When a neutral Mn-on-Ta antisite in Mn1 Ta3 in Pm$\bar{3}$n, cubic (Mn-rich case, periodic cell with 32 atoms) is calculated with r2SCAN meta-GGA, the formation energy is 0.78 eV.

We ran DFT (PBEsol) on a neutral In interstitial in ScInGe2O7 in C2 (33-atom cell, from the pure elements) and found that its formation energy is 3.44 eV.